DFT (r2SCAN) predicts that the neutral magnesium vacancy (V_Mg) (site 5 of 5) in BiInMg14 (space group P4/mmm) (32-atom cell, from the pure elements) has a defect formation enthalpy ΔH_f of 0.62 eV.
rVV10 predicts that a two-dimensional crystal of BiPd5Se2 (space group I4/mmm) (3 layers) has a density of states within about 0.2 eV of the Fermi energy of 0.635 states/eV per atom.
DFT (PBEsol) gives the (10-10) facet of AlCTaZr (space group P63mc) (5.5 Å film) a work function φ of 4.26 eV.
DFT (LDA) gives the (11-20) facet of In3NiPd (space group P-3m1) (4.4 Å film) (remark: doubtful) a density of states within about 0.2 eV of the Fermi energy of 0.536 states/eV per atom.